DFT results

We ran DFT (r2SCAN) on Ge (Fd-3m) with N on 1.85% of the Ge sites (8.1×10²⁰ cm⁻³) (periodic array of neutral dopants, at the undoped r2SCAN lattice, no spin-orbit coupling, conduction band edge taken at L) (remark: not checked against measurements; its carriers are neither clearly free nor bound) and found that its band velocity relative to the undoped band's (corrected for the array's band folding, conduction band, at the level that one electron per dopant would reach) is 0.85, its spectral weight kept by the unfolded band (conduction band, at the level that one electron per dopant would reach) is 68 %, its share of the band on N (conduction band, at the level that one electron per dopant would reach) is 5.5 % and its share of the band on the replaced atom before doping (conduction band, at the level that one electron per dopant would reach) is 1.9 %.
When InGaZnO4 (R3m) with Nb on 25% of the Zn sites (3.1×10²¹ cm⁻³) (crystal with Ga and Zn in separate layers, periodic array of neutral dopants, at the undoped r2SCAN lattice, no spin-orbit coupling) is calculated with TASK on r2SCAN geometries (remark: not checked against measurements), the band velocity relative to the undoped band's (corrected for the array's band folding, at the Fermi surface) is 1, the spectral weight kept by the unfolded band (at the Fermi surface) is 95 %, the share of the band on Nb (at the Fermi surface) is 1.9 % and the share of the band on the replaced atom before doping (at the Fermi surface) is 1.9 %.
We ran DFT (r2SCAN) on heavily doped InGaZnO4 (R3m) in which 1.4×10²¹ fluorine atoms per cm³ replace 2.78% of the oxygen atoms (crystal with Ga and Zn in separate layers, periodic array of neutral dopants, site beside 1 Ga and 3 Zn, at the undoped r2SCAN lattice, site symmetry m, no spin-orbit coupling) (remark: not checked against measurements; another form is close in energy, and other methods may prefer it) and found that its band velocity relative to the undoped band's (corrected for the array's band folding, at the Fermi surface) is 1, its spectral weight kept by the unfolded band (at the Fermi surface) is 98 %, its share of the band on F (at the Fermi surface) is 0.6 % and its share of the band on the replaced atom before doping (at the Fermi surface) is 1.2 %.
When diamond-structure Ge (Fd-3m) in which P replaces 1.56% of the atoms (N_P = 6.8×10²⁰ cm⁻³) (neutral dopants on a regular lattice, r2SCAN cell of the dopant-free crystal, SOC off, L valley used for the CBM) is calculated with HSE06 on r2SCAN geometries (remark: not checked against measurements), the band velocity relative to the undoped band's (corrected for the array's band folding, at the Fermi surface) is 0.97, the spectral weight kept by the unfolded band (at the Fermi surface) is 87 %, the share of the band on P (at the Fermi surface) is 6.8 % and the share of the band on the replaced atom before doping (at the Fermi surface) is 1.6 %.
When diamond-structure Ge (Fd-3m) in which C replaces 1.85% of the atoms (N_C = 8.1×10²⁰ cm⁻³) (neutral dopants on a regular lattice, r2SCAN cell of the dopant-free crystal, SOC off, L valley used for the CBM) is calculated with LAK on r2SCAN geometries (remark: not checked against measurements; the doped cell is a semimetal), the band velocity relative to the undoped band's (corrected for the array's band folding, conduction band, at the level that one electron per dopant would reach) is 0.90, the spectral weight kept by the unfolded band (conduction band, at the level that one electron per dopant would reach) is 77 %, the share of the band on C (conduction band, at the level that one electron per dopant would reach) is 5.0 % and the share of the band on the replaced atom before doping (conduction band, at the level that one electron per dopant would reach) is 1.9 %.
When InP (F-43m) with Cd on 3.12% of the In sites (6.1×10²⁰ cm⁻³) (periodic array of neutral dopants, at the undoped r2SCAN+rVV10 lattice, no spin-orbit coupling) is calculated with TASK on r2SCAN geometries (remark: not checked against measurements), the band velocity relative to the undoped band's (corrected for the array's band folding, at the Fermi surface) is 0.99, the spectral weight kept by the unfolded band (at the Fermi surface) is 93 %, the share of the band on Cd (at the Fermi surface) is 2.9 % and the share of the band on the replaced atom before doping (at the Fermi surface) is 0.8 %.
When 3C-SiC:B (F-43m, [B] = 1.8×10²¹ cm⁻³, 3.7% of Si sites) (periodically repeated neutral dopants, lattice constants fixed at the undoped r2SCAN values, no SOC) is calculated with HSE06 on r2SCAN geometries (remark: not checked against measurements), the band velocity relative to the undoped band's (corrected for the array's band folding, at the Fermi surface) is 1.02, the spectral weight kept by the unfolded band (at the Fermi surface) is 95 %, the share of the band on B (at the Fermi surface) is 2.0 % and the share of the band on the replaced atom before doping (at the Fermi surface) is 1.0 %.
When F-43m SiGe containing 2.2×10²⁰ cm⁻³ of Ga_Ge defects (0.926% of Ge sites) (chemically ordered alloy, periodic neutral impurities, r2SCAN lattice of the undoped host, spin-orbit coupling neglected) is calculated with DFT (r2SCAN) (remark: not checked against measurements), the band velocity relative to the undoped band's (corrected for the array's band folding, at the Fermi surface) is 0.99, the spectral weight kept by the unfolded band (at the Fermi surface) is 95 %, the share of the band on Ga (at the Fermi surface) is 1.7 % and the share of the band on the replaced atom before doping (at the Fermi surface) is 0.6 %.
When Ge (Fd-3m) with P on 1.85% of the Ge sites (8.1×10²⁰ cm⁻³) (periodic array of neutral dopants, at the undoped r2SCAN lattice, no spin-orbit coupling, conduction band edge taken at L) is calculated with TASK on r2SCAN geometries (remark: not checked against measurements; the band is ill-defined at some k-points), the band velocity relative to the undoped band's (corrected for the array's band folding, at the Fermi surface) is 0.96, the spectral weight kept by the unfolded band (at the Fermi surface) is 84 %, the share of the band on P (at the Fermi surface) is 8.2 % and the share of the band on the replaced atom before doping (at the Fermi surface) is 1.9 %.
When heavily doped InGaZnO4 (R3m) in which 3.1×10²¹ lutetium atoms per cm³ replace 25% of the zinc atoms (crystal with separate Ga and Zn layers, neutral dopants in a periodic supercell, undoped r2SCAN lattice parameters, without SOC) is calculated with DFT (r2SCAN) (remark: not checked against measurements), the band velocity relative to the undoped band's (corrected for the array's band folding, at the Fermi surface) is 1, the spectral weight kept by the unfolded band (at the Fermi surface) is 97 %, the share of the band on Lu (at the Fermi surface) is 2.0 % and the share of the band on the replaced atom before doping (at the Fermi surface) is 1.9 %.
When bulk SiGe (F-43m) in which Bi substitutes for 6.25% of the Si (N_Bi = 1.5×10²¹ cm⁻³) (chemically ordered alloy, periodic neutral impurities, r2SCAN lattice of the undoped host, spin-orbit coupling neglected) is calculated with DFT (r2SCAN) (remark: not checked against measurements), the band velocity relative to the undoped band's (corrected for the array's band folding, at the Fermi surface) is 0.98, the spectral weight kept by the unfolded band (at the Fermi surface) is 76 %, the share of the band on Bi (at the Fermi surface) is 10 % and the share of the band on the replaced atom before doping (at the Fermi surface) is 3.0 %.
When P6_3mc ZnO with a substitutional In_Zn concentration of 8.8×10²⁰ cm⁻³ (2.08% of Zn sites) (periodically repeated neutral dopants, lattice constants fixed at the undoped r2SCAN values, no SOC) is calculated with HSE06 on r2SCAN geometries (remark: not checked against measurements), the band velocity relative to the undoped band's (corrected for the array's band folding, at the Fermi surface) is 1.01, the spectral weight kept by the unfolded band (at the Fermi surface) is 93 %, the share of the band on In (at the Fermi surface) is 6.7 % and the share of the band on the replaced atom before doping (at the Fermi surface) is 1.0 %.
We ran HSE06 on r2SCAN geometries on β-Ga2O3 (C2/m) with Al on 4.17% of the Ga sites (1.6×10²¹ cm⁻³) (periodic array of neutral dopants, site beside 6 O, at the undoped r2SCAN lattice, site symmetry m, no spin-orbit coupling) (remark: not checked against measurements; another form is close in energy, and other methods may prefer it) and found that its band velocity relative to the undoped band's (corrected for the array's band folding, conduction band, at the level that one electron per dopant would reach) is 0.99, its spectral weight kept by the unfolded band (conduction band, at the level that one electron per dopant would reach) is 99 %, its share of the band on Al (conduction band, at the level that one electron per dopant would reach) is 0.7 % and its share of the band on the replaced atom before doping (conduction band, at the level that one electron per dopant would reach) is 2.1 %.
When 4H-SiC (P63mc) with P on 1.56% of the Si sites (7.6×10²⁰ cm⁻³) (periodic array of neutral dopants, site beside 4 C (quasi-cubic), at the undoped r2SCAN lattice, site symmetry 3m, no spin-orbit coupling) is calculated with HSE06 on r2SCAN geometries (remark: not checked against measurements; another form is close in energy, and other methods may prefer it), the band velocity relative to the undoped band's (corrected for the array's band folding, at the Fermi surface) is 0.96, the spectral weight kept by the unfolded band (at the Fermi surface) is 97 %, the share of the band on P (at the Fermi surface) is 4.2 % and the share of the band on the replaced atom before doping (at the Fermi surface) is 1.0 %.
When Ta-substituted 2H-WSe2 (P63/mmc, 4.17% of W replaced, N_Ta = 6.7×10²⁰ cm⁻³) (layered bulk, periodic dopants (q = 0), undoped r2SCAN+rVV10 cell, w/o SOC) is calculated with r2SCAN on r2SCAN+rVV10 geometries (remark: not checked against measurements), the band velocity relative to the undoped band's (corrected for the array's band folding, at the Fermi surface) is 0.95, the spectral weight kept by the unfolded band (at the Fermi surface) is 84 %, the share of the band on Ta (at the Fermi surface) is 6.3 % and the share of the band on the replaced atom before doping (at the Fermi surface) is 3.1 %.
When ZnO (P63mc) with Ti on 2.78% of the Zn sites (1.2×10²¹ cm⁻³) (periodic array of neutral dopants, at the undoped r2SCAN lattice, no spin-orbit coupling) is calculated with DFT (r2SCAN) (remark: not checked against measurements), the band velocity relative to the undoped band's (corrected for the array's band folding, at the Fermi surface) is 0.96, the spectral weight kept by the unfolded band (at the Fermi surface) is 91 %, the share of the band on Ti (at the Fermi surface) is 4.9 % and the share of the band on the replaced atom before doping (at the Fermi surface) is 1.2 %.
We ran HSE06 on r2SCAN geometries on Si3Ge (P-4m2) with Ga on 2.08% of the Si sites (7.5×10²⁰ cm⁻³) (ordered alloy, periodic array of neutral dopants, site beside 2 Si and 2 Ge, at the undoped r2SCAN lattice, site symmetry mm2, no spin-orbit coupling) (remark: not checked against measurements; another form is close in energy, and other methods may prefer it) and found that its band velocity relative to the undoped band's (corrected for the array's band folding, at the Fermi surface) is 1.01, its spectral weight kept by the unfolded band (at the Fermi surface) is 91 %, its share of the band on Ga (at the Fermi surface) is 5.0 % and its share of the band on the replaced atom before doping (at the Fermi surface) is 1.4 %.
We ran TASK on r2SCAN geometries on F-43m GaAs containing 8.1×10²⁰ cm⁻³ of Cd_Ga defects (3.7% of Ga sites) (periodically repeated neutral dopants, lattice constants fixed at the undoped r2SCAN values, no SOC) (remark: not checked against measurements) and found that its band velocity relative to the undoped band's (corrected for the array's band folding, at the Fermi surface) is 0.96, its spectral weight kept by the unfolded band (at the Fermi surface) is 83 %, its share of the band on Cd (at the Fermi surface) is 5.4 % and its share of the band on the replaced atom before doping (at the Fermi surface) is 1.0 %.
When heavily doped InGaZnO4 (R3m) in which 1.4×10²¹ zirconium atoms per cm³ replace 11.1% of the gallium atoms (crystal with separate Ga and Zn layers, neutral dopants in a periodic supercell, undoped r2SCAN lattice parameters, without SOC) is calculated with LAK on r2SCAN geometries (remark: not checked against measurements), the band velocity relative to the undoped band's (corrected for the array's band folding, at the Fermi surface) is 0.98, the spectral weight kept by the unfolded band (at the Fermi surface) is 96 %, the share of the band on Zr (at the Fermi surface) is 1.1 % and the share of the band on the replaced atom before doping (at the Fermi surface) is 1.9 %.
We ran TASK on r2SCAN geometries on Ce-substituted SnO2 (P42/mnm, Sn-site dopant fraction x = 6.25%, N_Ce = 1.7×10²¹ cm⁻³) (periodically repeated neutral dopants, lattice constants fixed at the undoped r2SCAN values, no SOC) (remark: not checked against measurements) and found that its band velocity relative to the undoped band's (corrected for the array's band folding, conduction band, at the level that one electron per dopant would reach) is 0.99, its spectral weight kept by the unfolded band (conduction band, at the level that one electron per dopant would reach) is 82 %, its share of the band on Ce (conduction band, at the level that one electron per dopant would reach) is 3.4 % and its share of the band on the replaced atom before doping (conduction band, at the level that one electron per dopant would reach) is 3.3 %.
When Si3Ge:B (P-4m2, 4.17% of Si sites, [B] = 1.5×10²¹ cm⁻³) (ordered alloy, periodic array of neutral dopants, site beside 4 Si, at the undoped r2SCAN lattice, site symmetry -42m, no spin-orbit coupling) is calculated with LAK on r2SCAN geometries (remark: not checked against measurements; another form is close in energy, and other methods may prefer it), the band velocity relative to the undoped band's (corrected for the array's band folding, at the Fermi surface) is 0.99, the spectral weight kept by the unfolded band (at the Fermi surface) is 99 %, the share of the band on B (at the Fermi surface) is 3.5 % and the share of the band on the replaced atom before doping (at the Fermi surface) is 2.7 %.
We ran DFT (r2SCAN) on P-4m2 Si3Ge with 3.8×10²⁰ In atoms/cm³ occupying 1.04% of the Si positions (ordered alloy, periodic array of neutral dopants, site beside 2 Si and 2 Ge, at the undoped r2SCAN lattice, site symmetry mm2, no spin-orbit coupling) (remark: not checked against measurements; another form is close in energy, and other methods may prefer it) and found that its band velocity relative to the undoped band's (corrected for the array's band folding, at the Fermi surface) is 0.92, its spectral weight kept by the unfolded band (at the Fermi surface) is 74 %, its share of the band on In (at the Fermi surface) is 7.1 % and its share of the band on the replaced atom before doping (at the Fermi surface) is 0.7 %.
When P-4m2 Si3Ge with 7.5×10²⁰ Ga atoms/cm³ occupying 6.25% of the Ge positions (chemically ordered alloy, periodic neutral impurities, r2SCAN lattice of the undoped host, spin-orbit coupling neglected) is calculated with DFT (r2SCAN) (remark: not checked against measurements), the band velocity relative to the undoped band's (corrected for the array's band folding, at the Fermi surface) is 1, the spectral weight kept by the unfolded band (at the Fermi surface) is 94 %, the share of the band on Ga (at the Fermi surface) is 4.9 % and the share of the band on the replaced atom before doping (at the Fermi surface) is 2.1 %.
When β-Ga2O3 (C2/m) with In on 2.5% of the Ga sites (9.5×10²⁰ cm⁻³) (periodic array of neutral dopants, site beside 6 O, at the undoped r2SCAN lattice, no spin-orbit coupling) is calculated with LAK on r2SCAN geometries (remark: not checked against measurements), the band velocity relative to the undoped band's (corrected for the array's band folding, conduction band, at the level that one electron per dopant would reach) is 1, the spectral weight kept by the unfolded band (conduction band, at the level that one electron per dopant would reach) is 99 %, the share of the band on In (conduction band, at the level that one electron per dopant would reach) is 2.0 % and the share of the band on the replaced atom before doping (conduction band, at the level that one electron per dopant would reach) is 1.3 %.
We ran LAK on r2SCAN geometries on β-Ga2O3 (C2/m) containing Mo_Ga defects at 9.5×10²⁰ cm⁻³ (2.5% of all Ga sites) (dopants: neutral and periodic, site neighbors: 6 O, lattice: undoped r2SCAN, SOC: off) (remark: not checked against measurements) and found that its band velocity relative to the undoped band's (corrected for the array's band folding, conduction band, at the level that one electron per dopant would reach) is 0.99, its spectral weight kept by the unfolded band (conduction band, at the level that one electron per dopant would reach) is 98 %, its share of the band on Mo (conduction band, at the level that one electron per dopant would reach) is 0.6 % and its share of the band on the replaced atom before doping (conduction band, at the level that one electron per dopant would reach) is 1.3 %.
We ran TASK on r2SCAN+rVV10 geometries on N-substituted 2H-WS2 (P63/mmc, 1.56% of S replaced, N_N = 5.7×10²⁰ cm⁻³) (layered bulk, periodic dopants (q = 0), undoped r2SCAN+rVV10 cell, w/o SOC) (remark: not checked against measurements; the mass is rough, as the band is strongly mixed) and found that its band velocity relative to the undoped band's (corrected for the array's band folding, at the Fermi surface) is 0.86.
When As-substituted SnO2 (P42/mnm, Sn-site dopant fraction x = 6.25%, N_As = 1.7×10²¹ cm⁻³) (periodically repeated neutral dopants, lattice constants fixed at the undoped r2SCAN values, no SOC) is calculated with TASK on r2SCAN geometries (remark: not checked against measurements; the mass is rough, as the band is strongly mixed), the band velocity relative to the undoped band's (corrected for the array's band folding, at the Fermi surface) is 0.96.
When F-43m InP containing 3.1×10²⁰ cm⁻³ of Ge_P defects (1.56% of P sites) (ordered doping with neutral centers, lattice parameters constrained to undoped r2SCAN+rVV10 values, excluding spin-orbit coupling) is calculated with LAK on r2SCAN geometries (remark: not checked against measurements; its carriers are neither clearly free nor bound), the band velocity relative to the undoped band's (corrected for the array's band folding, valence band, at the level that one hole per dopant would reach) is 0.81, the spectral weight kept by the unfolded band (valence band, at the level that one hole per dopant would reach) is 57 %, the share of the band on Ge (valence band, at the level that one hole per dopant would reach) is 13 % and the share of the band on the replaced atom before doping (valence band, at the level that one hole per dopant would reach) is 1.2 %.
We ran TASK on r2SCAN geometries on R3m-structured InGaZnO4 with 4.9×10²⁰ Sn atoms per cubic centimeter in place of 4% of its Ga atoms (crystal with separate Ga and Zn layers, neutral dopants in a periodic supercell, undoped r2SCAN lattice parameters, without SOC) (remark: not checked against measurements) and found that its band velocity relative to the undoped band's (corrected for the array's band folding, at the Fermi surface) is 0.99, its spectral weight kept by the unfolded band (at the Fermi surface) is 90 %, its share of the band on Sn (at the Fermi surface) is 5.3 % and its share of the band on the replaced atom before doping (at the Fermi surface) is 0.8 %.
We ran TASK on r2SCAN geometries on F-43m InAs containing 2.8×10²⁰ cm⁻³ of Zn_In defects (1.56% of In sites) (ordered doping with neutral centers, lattice parameters constrained to undoped r2SCAN+rVV10 values, excluding spin-orbit coupling) (remark: not checked against measurements) and found that its band velocity relative to the undoped band's (corrected for the array's band folding, at the Fermi surface) is 0.98, its spectral weight kept by the unfolded band (at the Fermi surface) is 98 %, its share of the band on Zn (at the Fermi surface) is 1.0 % and its share of the band on the replaced atom before doping (at the Fermi surface) is 0.4 %.
When diamond-structure Si (Fd-3m) in which Bi replaces 1.85% of the atoms (N_Bi = 9.2×10²⁰ cm⁻³) (periodically repeated neutral dopants, lattice constants fixed at the undoped r2SCAN values, no SOC) is calculated with LAK on r2SCAN geometries (remark: not checked against measurements), the band velocity relative to the undoped band's (corrected for the array's band folding, at the Fermi surface) is 0.98, the spectral weight kept by the unfolded band (at the Fermi surface) is 92 %, the share of the band on Bi (at the Fermi surface) is 6.1 % and the share of the band on the replaced atom before doping (at the Fermi surface) is 1.9 %.
We ran DFT (r2SCAN) on F-43m GaAs containing 8.1×10²⁰ cm⁻³ of Zn_Ga defects (3.7% of Ga sites) (periodically repeated neutral dopants, lattice constants fixed at the undoped r2SCAN values, no SOC) (remark: not checked against measurements) and found that its band velocity relative to the undoped band's (corrected for the array's band folding, at the Fermi surface) is 0.99, its spectral weight kept by the unfolded band (at the Fermi surface) is 95 %, its share of the band on Zn (at the Fermi surface) is 2.8 % and its share of the band on the replaced atom before doping (at the Fermi surface) is 1.0 %.